Computed values

Q: What does r2SCAN give for tetragonal La1 Rh1 Si2 Tc1 (I-4m2, tetragonal)?
A: The absorption cross section per particle volume (C_abs/V) for a small sphere immersed in water, 400 to 700 nm is 16 μm²/μm³ and the absorption cross section per particle volume (C_abs/V) for a small sphere immersed in water, 700 to 1350 nm is 6.5 μm²/μm³.

Q: What does r2SCAN give for h-ScRuSi?
A: The absorption cross section per particle volume (C_abs/V) for a small sphere immersed in water, 400 to 700 nm is 11 μm²/μm³ and the absorption cross section per particle volume (C_abs/V) for a small sphere immersed in water, 700 to 1350 nm is 2.5 μm²/μm³.

Task: estimate the r²SCAN+rVV10 result for tetragonal Bi1 Y1 Zr1 (P4/nmm, tetragonal).
Answer: absorption cross section per particle volume (C_abs/V) for a small sphere immersed in water, 400 to 700 nm 14 μm²/μm³ and absorption cross section per particle volume (C_abs/V) for a small sphere immersed in water, 700 to 1350 nm 7.0 μm²/μm³

Q: What does r2SCAN give for hexagonal Ca2 Pt6 Si3 (P-62m, hexagonal)?
A: The absorption cross section per particle volume (C_abs/V) for a small sphere immersed in water, 400 to 700 nm is 15 μm²/μm³ and the absorption cross section per particle volume (C_abs/V) for a small sphere immersed in water, 700 to 1350 nm is 5.9 μm²/μm³.

Task: estimate the r2SCAN result for orthorhombic Au5 Sb1 Sr6 (Immm, orthorhombic).
Answer: absorption cross section per particle volume (C_abs/V) for a small sphere immersed in water, 400 to 700 nm 30 μm²/μm³ and absorption cross section per particle volume (C_abs/V) for a small sphere immersed in water, 700 to 1350 nm 9.6 μm²/μm³

Q: What does r2SCAN give for orthorhombic Al5 Ir1 Ni1 Sr1 (Imm2, orthorhombic)?
A: The absorption cross section per particle volume (C_abs/V) for a small sphere immersed in water, 400 to 700 nm is 22 μm²/μm³ and the absorption cross section per particle volume (C_abs/V) for a small sphere immersed in water, 700 to 1350 nm is 5.3 μm²/μm³.

Q: What does r2SCAN give for tetragonal As1 Ca2 Pd4 Sb3 (P-4m2, tetragonal)?
A: The absorption cross section per particle volume (C_abs/V) for a small sphere immersed in water, 400 to 700 nm is 30 μm²/μm³ and the absorption cross section per particle volume (C_abs/V) for a small sphere immersed in water, 700 to 1350 nm is 5.1 μm²/μm³.

Q: What does r2SCAN give for Al5Se8 (F-43m)?
A: The absorption cross section per particle volume (C_abs/V) for a small sphere immersed in water, 400 to 700 nm is 0.79 μm²/μm³ and the absorption cross section per particle volume (C_abs/V) for a small sphere immersed in water, 700 to 1350 nm is 9.3 μm²/μm³.

Q: What does r2SCAN give for monoclinic C4 Nb1 Sc1 Ta2 (P2/m, monoclinic)?
A: The absorption cross section per particle volume (C_abs/V) for a small sphere immersed in water, 400 to 700 nm is 14 μm²/μm³ and the absorption cross section per particle volume (C_abs/V) for a small sphere immersed in water, 700 to 1350 nm is 11 μm²/μm³.

Task: estimate the r2SCAN result for orthorhombic Mo3 Ta1 (Imma, orthorhombic).
Answer: absorption cross section per particle volume (C_abs/V) for a small sphere immersed in water, 400 to 700 nm 10 μm²/μm³ and absorption cross section per particle volume (C_abs/V) for a small sphere immersed in water, 700 to 1350 nm 3.7 μm²/μm³

Task: estimate the r2SCAN result for SrGa3Ge (I4mm).
Answer: absorption cross section per particle volume (C_abs/V) for a small sphere immersed in water, 400 to 700 nm 11 μm²/μm³ and absorption cross section per particle volume (C_abs/V) for a small sphere immersed in water, 700 to 1350 nm 3.6 μm²/μm³

Q: What does r²SCAN+rVV10 give for tetragonal Al1 As4 Sn2 Zn1 (I-42m, tetragonal)?
A: The absorption cross section per particle volume (C_abs/V) for a small sphere immersed in water, 400 to 700 nm is 6.0 μm²/μm³ and the absorption cross section per particle volume (C_abs/V) for a small sphere immersed in water, 700 to 1350 nm is 11 μm²/μm³.

Q: What does r2SCAN give for cubic Au2 Y1 Zn1 (Fm-3m, cubic)?
A: The absorption cross section per particle volume (C_abs/V) for a small sphere immersed in water, 400 to 700 nm is 35 μm²/μm³ and the absorption cross section per particle volume (C_abs/V) for a small sphere immersed in water, 700 to 1350 nm is 2.3 μm²/μm³.

Task: estimate the r2SCAN result for tetragonal Au1 Ni1 Pt4 (P4/mmm, tetragonal).
Answer: absorption cross section per particle volume (C_abs/V) for a small sphere immersed in water, 400 to 700 nm 15 μm²/μm³ and absorption cross section per particle volume (C_abs/V) for a small sphere immersed in water, 700 to 1350 nm 2.6 μm²/μm³

Q: What does r2SCAN give for Pt5Zn6 (Immm)?
A: The absorption cross section per particle volume (C_abs/V) for a small sphere immersed in water, 400 to 700 nm is 21 μm²/μm³ and the absorption cross section per particle volume (C_abs/V) for a small sphere immersed in water, 700 to 1350 nm is 4.3 μm²/μm³.

Task: estimate the r2SCAN result for rhombohedral Ag1 Au2 Ta1 (R3m, rhombohedral).
Answer: absorption cross section per particle volume (C_abs/V) for a small sphere immersed in water, 400 to 700 nm 21 μm²/μm³ and absorption cross section per particle volume (C_abs/V) for a small sphere immersed in water, 700 to 1350 nm 2.9 μm²/μm³

Q: What does r2SCAN give for Au3Zn5 (C2/m)?
A: The absorption cross section per particle volume (C_abs/V) for a small sphere immersed in water, 400 to 700 nm is 8.3 μm²/μm³ and the absorption cross section per particle volume (C_abs/V) for a small sphere immersed in water, 700 to 1350 nm is 2.6 μm²/μm³.

Q: What does r²SCAN+rVV10 give for trigonal La3 Sb1 Te2 (P-3m1, trigonal)?
A: The absorption cross section per particle volume (C_abs/V) for a small sphere immersed in water, 400 to 700 nm is 12 μm²/μm³ and the absorption cross section per particle volume (C_abs/V) for a small sphere immersed in water, 700 to 1350 nm is 19 μm²/μm³.

Task: estimate the r2SCAN result for hexagonal Al1 N3 Y4 (P63/mmc, hexagonal).
Answer: absorption cross section per particle volume (C_abs/V) for a small sphere immersed in water, 400 to 700 nm 23 μm²/μm³ and absorption cross section per particle volume (C_abs/V) for a small sphere immersed in water, 700 to 1350 nm 12 μm²/μm³

Q: What does r2SCAN give for monoclinic Rh1 Ru1 Se4 (P21/c, monoclinic)?
A: The absorption cross section per particle volume (C_abs/V) for a small sphere immersed in water, 400 to 700 nm is 7.5 μm²/μm³ and the absorption cross section per particle volume (C_abs/V) for a small sphere immersed in water, 700 to 1350 nm is 4.7 μm²/μm³.

Q: What does r²SCAN+rVV10 give for tetragonal In1 Se4 Y5 (I4/m, tetragonal)?
A: The absorption cross section per particle volume (C_abs/V) for a small sphere immersed in water, 400 to 700 nm is 24 μm²/μm³ and the absorption cross section per particle volume (C_abs/V) for a small sphere immersed in water, 700 to 1350 nm is 10 μm²/μm³.

Q: What does r2SCAN give for W2Ir5Pd (Amm2)?
A: The absorption cross section per particle volume (C_abs/V) for a small sphere immersed in water, 400 to 700 nm is 6.5 μm²/μm³ and the absorption cross section per particle volume (C_abs/V) for a small sphere immersed in water, 700 to 1350 nm is 3.4 μm²/μm³.

Q: What does r2SCAN give for orthorhombic Co1 Ni1 Rh1 Ti1 (Pmmm, orthorhombic)?
A: The absorption cross section per particle volume (C_abs/V) for a small sphere immersed in water, 400 to 700 nm is 7.0 μm²/μm³ and the absorption cross section per particle volume (C_abs/V) for a small sphere immersed in water, 700 to 1350 nm is 2.4 μm²/μm³.

Task: estimate the r2SCAN result for tetragonal Ru2 Sb2 Sr1 (I4/mmm, tetragonal).
Answer: absorption cross section per particle volume (C_abs/V) for a small sphere immersed in water, 400 to 700 nm 18 μm²/μm³ and absorption cross section per particle volume (C_abs/V) for a small sphere immersed in water, 700 to 1350 nm 6.6 μm²/μm³